Computed values

MACE-MPA-0+D3(BJ) (machine-learned potential) gives InGaP2 (P3m1) (-1.5% biaxial strain parallel to (0001)) a strain energy per atom of 5.001 meV atom⁻¹ and an average in-plane stress (tensile positive) of -2.357 GPa. DFT-PBEsol gives Sn3STe2 (P-3m1) (ε_[0001] = -1%, uniaxial) a strain energy per atom of 0.403 meV atom⁻¹ and an axial stress under uniaxial loading (tensile positive) of -0.451 GPa. MACE-MPA-0 (machine-learned potential) predicts that TaWN2 (Pmm2) (+0.5% biaxial strain parallel to (010)) has a strain energy per atom of 1.127 meV atom⁻¹ and an average in-plane stress (tensile positive) of 3.485 GPa. MACE-MPA-0 (machine-learned potential) predicts that TiVO4 (Cmmm) (+3% (001) biaxial strain, out-of-plane dimension fixed) has a strain energy per atom of 19.75 meV atom⁻¹ and an average in-plane stress (tensile positive) of 9.254 GPa. DFT-PBEsol predicts that LiMg14BiO16 (P4/mmm) (-2% biaxial strain parallel to (001)) has a strain energy per atom of 8.502 meV atom⁻¹ and an average in-plane stress (tensile positive) of -6.879 GPa. rigid-ion Morse (force field) predicts that SnTi2O6 (C2) (+1.5% biaxial strain parallel to (001)) (remark: doubtful: this method may have relaxed the cell to another structure than the given one) has a strain energy per atom of 1.806 meV atom⁻¹ and an average in-plane stress (tensile positive) of 0.939 GPa. DFT-r2SCAN gives Mg2CdZn2Te5 (Imm2) (+1.5% biaxial strain parallel to (010)) a strain energy per atom of 3.423 meV atom⁻¹ and an average in-plane stress (tensile positive) of 1.136 GPa. r2SCAN+D3(BJ) predicts that HfPtSe4 (P2/m) (+0.5% biaxial strain in the (100) plane) has a strain energy per atom of 0.455 meV atom⁻¹ and an average in-plane stress (tensile positive) of 0.627 GPa.